Compound	System	Method	Remark	⟨dNN⟩ around P [Å]	Smallest interatomic separation between P and its nearest neighbors (NN) [Å]	d_max(P–NN) [Å]	P displacement from the substitutional site [Å]	⟨dNN⟩ of the replaced atom in the pure host [Å]
InGaZnO4 (R3m) with P on 11.1% of the Zn sites (1.4×10²¹ cm⁻³)	crystal with Ga and Zn in separate layers, periodic array of neutral dopants, at the undoped r2SCAN lattice, site symmetry m	r²SCAN	not checked against measurements; the cell's shape limits the site symmetry; the host is distorted throughout the cell; another form is close in energy, and other methods may prefer it	1.966	1.644	2.909	0.18	1.987